[r²SCAN] CoAlF6 (Fm-3m), (211) surface: ionization potential = 9.08 eV
[r2SCAN+U+rVV10] WO3 (001) (P21/c): ionization potential = 8.32 eV
[r²SCAN] SnTe2 (100) (Pa-3): ionization potential = 4.36 eV
[r2SCAN+rVV10] NaSnP (11-20) (R3m): ionization potential = 3.99 eV